free pair of neutral neon and titanium atoms, putative electronic ground state / scalar-relativistic r2SCAN / HOMO eigenvalue at an interatomic distance of 0.4 Å -4.46 eV / HOMO eigenvalue at an interatomic distance of 0.45 Å -4.20 eV / HOMO eigenvalue at an interatomic distance of 0.5 Å -4.10 eV / HOMO eigenvalue at an interatomic distance of 0.6 Å -3.18 eV / HOMO eigenvalue at an interatomic distance of 0.7 Å -2.57 eV / HOMO eigenvalue at an interatomic distance of 0.8 Å -3.81 eV
a shorted capacitor of wurtzite Al0.75Y0.25N (0001) between Nb-ended NbN(111) electrodes, 8 cation planes thick, ordered alloy with zigzag chains of the rarer cation, rock-salt NbN strained to fit the film, abrupt single-domain model / HSE06 band edges on the r2SCAN+rVV10 line-up (remark: this method missed its lab check; the electrode is strained by up to 7.4%; an electrode reconstructed) / electron Schottky barrier height with polarization pointing away from the interface 0.98 eV / electron barrier height for polarization directed toward the interface 1.28 eV / hole Schottky barrier height with polarization pointing away from the interface 3.06 eV / hole SBH at the interface on the head side of the polarization vector 2.75 eV
Al<sub>5</sub>W (P6<sub>3</sub>22, no. 182), W<sub>i</sub> defect / r2SCAN + transition-state theory with r2SCAN vibrations (remark: this method missed its lab check on diffusion in compounds; its lowest form is W on Al's site plus Al interstitial; a lower path may exist; may depend on the cell's size) / log₁₀(D<sub>d</sub> / cm² s⁻¹) of the defect itself at 300 °C, perpendicular to the c axis -12.6
Ru(0001) with one hcp-bound O atom per four top-layer Ru atoms (2×2 periodicity), surface Ru atom (bonded to O and 9 Ru, and to 2 C and W of the adsorbate; 0.9 Å below the adsorbate-free surface's top heavy atom; one of 3 alike) beside intact adsorbed W(CO)6, at a coverage of 0.99/nm² / r2SCAN ΔSCF on r2SCAN+rVV10 geometries (remark: its lab check passed, but had no case like this; at best metastable, as a reacted form is lower) / E<sub>B</sub>(Ru 3d5/2) (E<sub>F</sub> = 0, calibrated to one experimental line) 280.16 eV / ΔBE(Ru 3d5/2) vs. the substrate peak 0.17 eV / initial-state component of the Ru 3d5/2 binding energy shift with respect to the substrate line 0.21 eV / final-state term of ΔE<sub>B</sub>(Ru 3d5/2) relative to the substrate peak -0.04 eV
a-InGaO (In:Ga = 1:2), In atom (with a share of the trapped electrons; neighbours O at 2.13, 2.21, 2.27 and 2.57 Å; nearest metal In at 3.15 Å; 2.41 Å from the defect) at interstitial H (charge -1; as a hydroxyl; nearest metals In at 2.4 Å, In at 2.7 Å, In at 2.7 Å, In at 2.8 Å and In at 3.0 Å) / r2SCAN (remark: such values missed their lab check, which had only other elements; a learned potential made the glass; it may ionize in a larger cell; metals trap two of the electrons, and in HSE06 such forms are almost never as stable as charge +1; includes a lasting rearrangement of the glass) / ¹¹⁵In quadrupole coupling C_Q (eQV_zz/h) 315 MHz / η (EFG) 0.39
adsorbed P atom on the Rh(110) surface, 1.6 P/nm², most stable site / rev-vdW-DF2 / lowest of the three vibrational frequencies of P (host atoms fixed) 119 cm^-1 / P vibrational frequency (second highest of three modes, frozen lattice) 193 cm^-1 / wavenumber ν̃ of the highest of three localised phosphorus vibrations in a static lattice 311 cm^-1
a-HfO<sub>2</sub> with OH coverage of 6.7 nm⁻², C atom (bonded to 3 H and S) of intact adsorbed MeSH, at a coverage of 0.84/nm² / r2SCAN+rVV10 (remark: one small patch, and a learned potential made the glass) / bond distance R(C–H) 1.09 Å / bond distance R(C–S) 1.81 Å / height above the topmost non-hydrogen atom of the adsorbate-free surface -0.6 Å
WSi2 (I4/mmm), C11b structure, under a constant hydrostatic pressure of 4 GPa, in tension along [001], other stresses relaxed, stress and strain counted from the hydrostatic state / r2SCAN / strain enthalpy at 1% tensile strain 2.3 meV per atom / strain enthalpy at 2.5% tensile strain 13.8 meV per atom / strain enthalpy at 5% tensile strain 51.1 meV per atom / strain enthalpy at 7.5% tensile strain 106.0 meV per atom
InAs (F-43m) with Ge on 3.12% of the As sites (5.6×10²⁰ cm⁻³), periodic array of neutral dopants, at the undoped r2SCAN+rVV10 lattice, no spin-orbit coupling / LAK on r2SCAN geometries (remark: not checked against measurements) / distance of E<sub>F</sub> below the VB edge 0.159 eV / CBM position above E<sub>F</sub> 0.705 eV
gas-phase reaction Pd(allyl)(hfac) → Pd(hfac) + allyl, hfac: hexafluoroacetylacetonato / CCSD(T)//PBE0-D3(BJ) (remark: not checked against measurements; the program warned about an electronic state) / BDE_298 317.6 kJ mol⁻¹
alpha-quartz SiO2 (P3221), interstitial Fe, charge +1, spin 3/2, about C2 symmetry, nucleus: Fe with 4 O at 2.11 Å, part of the defect and with the most spin / DD-PBE0 on HSE06 geometries (remark: transition-metal guests' couplings missed their lab check; the orbital term is left out, and may be large) / isotropic hyperfine constant a of iron-57 -36.0 MHz / b(⁵⁷Fe) in A∥ = a + 2b -1.41 MHz
wurtzite GaN co-doped with Zn (25% of cation sites) and Hf (25% of cation sites), fully relaxed, single Ga<sub>24</sub>Zn<sub>12</sub>Hf<sub>12</sub>N<sub>48</sub> SQS / r2SCAN+rVV10 / mean Z*<sub>⊥</sub>(Ga), perpendicular to c 2.76 e / mean c-axis Born effective charge of Ga 2.85 e / mean Z*<sub>⊥</sub>(Zn), perpendicular to c 1.94 e / mean c-axis Born effective charge of Zn 2.05 e / mean Z*<sub>⊥</sub>(Hf), perpendicular to c 3.60 e / mean c-axis Born effective charge of Hf 4.12 e